{"compound": "a single In adatom at a B step (with a triangular microfacet) of Ru(0001)", "method": "RPBE", "ΔE(terrace → step foot) [eV]": -0.439}
{"compound": "lone Hf adatom at a step of Ta(110) whose edge runs along a close-packed row", "method": "DFT (PBEsol)", "ΔE(terrace → step foot) [eV]": -1.232}
{"compound": "one Fe adatom at the A step of Re(0001), the step with a square microfacet", "method": "RPBE", "ΔE(terrace → step foot) [eV]": -0.769}
{"compound": "lone Fe adatom at a step of Au(100) whose edge runs along a close-packed row", "method": "RPBE", "ΔE(terrace → step foot) [eV]": -0.069}